Simulation summary

With r2SCAN, we obtain for Co4NiVS8 [R3m] (+3% biaxial strain in the (0001) plane, other dimensions held) a mean nearest-neighbour distance of 2.248 Å, a minimum distance from Ni to its nearest neighbors of 2.167 Å and a first-shell Ni bond distance (max.) of 2.199 Å.

With r2SCAN, we obtain for Ti2SiN [R-3m] (on the lattice of Ti2GeN) a mean nearest-neighbour distance of 2.254 Å and an average of the 12 shortest interatomic distances from the Si site of 2.886 Å.

Calculations on cubic BiHgBaCs [F-43m] (lattice fixed to that of RbBaHgBi) with HSE06 yield a mean nearest-neighbour distance of 3.719 Å and an average of the 8 shortest interatomic distances from the Cs site of 3.719 Å.

Calculations on triclinic Al5Ir4 [P-1] (lattice fixed to that of Ag4Al5) with r2SCAN yield a mean nearest-neighbour distance of 2.549 Å and an average of the 12 shortest interatomic distances from the Ir site of 2.875 Å.

Calculations on arsenopyrite-type RhSb2 (ε = +2.4% along [100], all other strain components zero) with r2SCAN yield a mean nearest-neighbour distance of 2.641 Å, a minimum distance from Sb to its nearest neighbors of 2.613 Å and a first-shell Sb bond distance (max.) of 2.902 Å.

With r2SCAN, we obtain for tetragonal Mn3NbTi2 [P4/mmm] (ε = -2.25% along [001], all other strain components zero) a mean nearest-neighbour distance of 2.570 Å, a minimum distance from Nb to its nearest neighbors of 2.584 Å and a first-shell Nb bond distance (max.) of 2.584 Å.

Calculations on ScCuO3 [Pbcm] (on the lattice of YCuO3) with r2SCAN yield a mean nearest-neighbour distance of 1.921 Å and an average of the 8 shortest interatomic distances from the Sc site of 2.355 Å.

Calculations on orthorhombic PdCN2 [Cmcm] (lattice fixed to that of NiCN2) with PBEsol yield a mean nearest-neighbour distance of 1.434 Å and an average of the 6 shortest interatomic distances from the Pd site of 2.058 Å.

Calculations on monoclinic ordered Zr0.5Ti0.5S2 [P2/m] (+3% biaxial (100) strain at constant perpendicular cell length) with HSE06+D3 yield a mean nearest-neighbour distance of 2.470 Å, a minimum distance from Ti to its nearest neighbors of 2.446 Å and a first-shell Ti bond distance (max.) of 2.463 Å.

With r2SCAN, we obtain for tetragonal Pb3CdS2SeTe [I4mm] (lattice fixed to that of MgPb3S2SeTe) a mean nearest-neighbour distance of 2.813 Å and a mean distance between the Cd site and its first-shell neighbors of 2.634 Å.

Calculations on tetragonal Hf7Ta [I4/mmm] (lattice fixed to that of TaNb7) with PBEsol yield a mean nearest-neighbour distance of 2.817 Å and an average of the 8 shortest interatomic distances from the Hf site of 2.839 Å.

With r2SCAN, we obtain for monoclinic Ge5Se7 [C2/m] (ε = +3% along [100], all other strain components zero) a mean nearest-neighbour distance of 2.559 Å, a minimum distance from Ge to its nearest neighbors of 2.520 Å and a first-shell Ge bond distance (max.) of 3.391 Å.